We ran r²SCAN+U on Li4Ti2V3O9 (space group No. 12) and found that its theoretical density is 4.30 g/cm³ and its formation energy with respect to competing phases is -1 meV per atom.